DFT results

According to r2SCAN+rVV10, a cubic Ir(110)/orthorhombic V₆Si₅(011) junction has an ideal work of separation (W_sep) of 5.89 J/m^2, a shortest distance across the interface of 2.32 Å and a ΔΦ (film relative to the substrate) of 1.09 eV.

At the r2SCAN+rVV10 level, a rhombohedral CuFeO₂(01-12)/rock-salt MgO(100) junction shows an ideal work of separation (W_sep) of 1.44 J/m^2, a shortest distance across the interface of 1.98 Å and an interface dipole potential step ΔV of 1.40 eV.

According to r2SCAN+rVV10, a trigonal SrMg₂Sb₂(0001)/PbFCl-type LaSF(101) junction, fit 3 has an ideal work of separation (W_sep) of 0.720 J/m^2, a shortest distance across the interface of 2.03 Å and an interface dipole potential step ΔV of -0.353 eV.

At the r2SCAN+rVV10 level, a bcc Nb(110)/monoclinic Y₂SiO₅(20-1) junction (remark: this method failed a lab check: work of separation) shows an ideal work of separation (W_sep) of 1.66 J/m^2.

According to r2SCAN+rVV10, a monoclinic MgWO₄(110)/cubic BaSnO₃(110) junction, fit 2 has an ideal work of separation (W_sep) of 1.31 J/m^2, a shortest distance across the interface of 1.92 Å and an interface dipole potential step ΔV of 0.297 eV.

At the r2SCAN+rVV10 level, a cubic LaCd(100)/cubic TaN(100) junction shows an ideal work of separation (W_sep) of 2.15 J/m^2, a shortest distance across the interface of 2.33 Å and a ΔΦ (film relative to the substrate) of -0.282 eV.

At the r2SCAN+rVV10 level, a hexagonal NbN(10-10)/tetragonal Ba₃In₂O₆(001) junction (remark: this method failed a lab check: work of separation) shows an ideal work of separation (W_sep) of 1.09 J/m^2.

At the r2SCAN+rVV10 level, Fm-3m NiSi2(111) on F-43m BP(111)B, fit 2 (remark: this method failed a lab check: work of separation) shows an ideal work of separation (W_sep) of 2.10 J/m^2.

According to r2SCAN+rVV10, a tetragonal NbO₂(100)/c-BN(110) junction has an ideal work of separation (W_sep) of 1.11 J/m^2, a shortest distance across the interface of 1.44 Å and an interface dipole potential step ΔV of -1.98 eV.

According to r2SCAN+rVV10, a fcc Pt(111)/orthorhombic Mo₂C(111) junction, fit 2 has an ideal work of separation (W_sep) of 4.65 J/m^2, a shortest distance across the interface of 2.09 Å and a ΔΦ (film relative to the substrate) of 1.75 eV.

At the r2SCAN+rVV10 level, I4/mcm Mo5Si3(110) on P6/mmm ScB2(10-11) shows an ideal work of separation (W_sep) of 3.80 J/m^2, a shortest distance across the interface of 2.12 Å and a ΔΦ (film relative to the substrate) of 0.804 eV.

At the r2SCAN+rVV10 level, an orthorhombic IrGe(101)/hexagonal Ru(10-10) junction shows an ideal work of separation (W_sep) of 4.14 J/m^2, a shortest distance across the interface of 2.41 Å and a ΔΦ (film relative to the substrate) of 0.219 eV.

At the r2SCAN+rVV10 level, a trigonal HfS₂(0001)/orthorhombic Sr₂PdO₃(001) junction shows an ideal work of separation (W_sep) of 0.594 J/m^2, a shortest distance across the interface of 3.10 Å and an interface dipole potential step ΔV of 2.53 eV.

According to r2SCAN+rVV10, a bcc Li(110)/orthorhombic AuSn₄(010) junction has an ideal work of separation (W_sep) of 1.62 J/m^2, a shortest distance across the interface of 2.41 Å and a ΔΦ (film relative to the substrate) of -1.09 eV.

According to r2SCAN+rVV10, a bcc Li(100)/hexagonal NbSi₂(0001) junction has an ideal work of separation (W_sep) of 1.81 J/m^2, a shortest distance across the interface of 2.41 Å and a ΔΦ (film relative to the substrate) of -0.987 eV.

According to r2SCAN+rVV10, a rhombohedral RbDyO₂(0001)/rhombohedral InF₃(01-12) junction has an ideal work of separation (W_sep) of 0.301 J/m^2, a shortest distance across the interface of 2.80 Å and an interface dipole potential step ΔV of -2.90 eV.

At the r2SCAN+rVV10 level, a tetragonal MgF₂(110)/cubic RuSi(110) junction, fit 2 shows an ideal work of separation (W_sep) of 0.560 J/m^2, a shortest distance across the interface of 1.84 Å and an interface dipole potential step ΔV of -0.0825 eV.

At the r2SCAN+rVV10 level, a rhombohedral LiPb(11-20)/tetragonal MnIr(110) junction shows an ideal work of separation (W_sep) of 2.58 J/m^2, a shortest distance across the interface of 2.67 Å and a ΔΦ (film relative to the substrate) of -1.03 eV.

At the r2SCAN+rVV10 level, Fm-3m ScSb(100) on Pm-3m HoMg(100) shows an ideal work of separation (W_sep) of 1.77 J/m^2, a shortest distance across the interface of 2.92 Å and a ΔΦ (film relative to the substrate) of 1.27 eV.

According to r2SCAN+rVV10, an orthorhombic RuAs₂(101)/orthorhombic Rb₂P₃(011) junction has an ideal work of separation (W_sep) of 1.01 J/m^2, a shortest distance across the interface of 2.40 Å and an interface dipole potential step ΔV of 2.77 eV.

At the r2SCAN+rVV10 level, Pm-3m SrZrO3(100) on P21/m HfSe3(001) shows an ideal work of separation (W_sep) of 0.400 J/m^2, a shortest distance across the interface of 3.17 Å and an interface dipole potential step ΔV of 0.189 eV.

At the r2SCAN+rVV10 level, a rhombohedral Ti₅Al₂C₃(0001)/orthorhombic SiSe₂(010) junction (remark: this method failed a lab check: work of separation) shows an ideal work of separation (W_sep) of 2.75 J/m^2.

At the r2SCAN+rVV10 level, P3121 GaPO4(0001) on P42/mnm SnO2(100), fit 2 shows an ideal work of separation (W_sep) of 1.15 J/m^2, a shortest distance across the interface of 1.76 Å and an interface dipole potential step ΔV of -1.02 eV.

According to r2SCAN+rVV10, Rh(001) on Bi2O3(−101) (bismite structure) (remark: this method failed a lab check: a work of adhesion's change between two substrates) has a separation work of 1.49 J/m^2, a metal–substrate work of adhesion W_a (not exceeding 2σ_metal) of 1.49 J/m^2 and a contact angle of 121 deg.